| Crystal | Space group | Method | Result |
|---|---|---|---|
| PdInSb | P4/nmm | GGA-PBEsol | calculated band gap 0.00 eV |
| TiNbNi | I4mm, #107 | GGA-PBEsol | elastic constant C13 167.2 GPa; elastic constant C33 219.0 GPa; elastic constant C44 70.65 GPa; Drude plasma energy (mean over directions) 4.466 eV; Drude plasma energy (in the basal plane) 4.426 eV; Drude plasma energy (along c) 4.543 eV |